Ru2Si3 in Pbcn | rev-vdW-DF2 | energy of a P-4c2 polymorph relative to this structure: 0.020 eV/atom